MEAM (force field) run on MnFeNi2 in I-4m2, (100) surface, 3.6 Å film finished: γ_surf = 2.0 J m-2
DFT (PBEsol) run on corundum-type indium oxide, (0001)-oriented surface, 9.7 Å film finished: γ_surf = 1.2 J m-2
r2SCAN meta-GGA run on In2Ga3Sb5 in Imm2, (100)-oriented surface, 8.9 Å film finished: γ_surf = 0.5 J m-2
DFT (PBE) run on MgSc2Al in Fm-3m, (110)-oriented surface, 4.9 Å film (remark: doubtful: it includes the strain energy of another functional's geometry) finished: γ_surf = 1.3 J m-2
PET-MAD-S 1.6 (machine-learned potential) run on hexagonal nickel antimonide, (10-10)-oriented surface, 13.6 Å film finished: γ_surf = 0.9 J m-2
SevenNet-l3i5 (machine-learned potential) run on tetragonal BaFe2As2 in I4/mmm, (100) surface, 5.9 Å film finished: γ_surf = 0.9 J m-2
PET-OMat-S (machine-learned potential) run on Sc2AlN3 in Immm, (001)-oriented surface, 18.5 Å film finished: γ_surf = 2.5 J m-2
DFT (PBEsol) run on CoMn in R-3m, (10-10)-oriented surface, 3.5 Å film (remark: doubtful) finished: γ_surf = 3.5 J m-2